Computed values

formula & system & theory & result \\
\hline
gaseous Co(CO)(NO)(NCMe)⁻ & doublet, rearranged, anion of: (acetonitrile)(carbonyl)(nitrosyl)cobalt & ωB97X-D3(BJ) & shortest Co–C interatomic distance 1.735 Å; shortest Co–N interatomic distance 1.861 Å \\
gaseous Co(CO)2(NO)(NMe3)⁺ & doublet, cation of: dicarbonyl(nitrosyl)(trimethylamine)cobalt & ωB97X-D3(BJ) & shortest central atom–ligand distance d(Co–C) 1.936 Å; longest centre–ligand distance r_max(Co–C) 1.960 Å; shortest central atom–ligand distance d(Co–N) 1.809 Å; longest centre–ligand distance r_max(Co–N) 2.067 Å; C–Co–C interatomic angle 98 °; smallest ∠(C–Co–N) 101 ° \\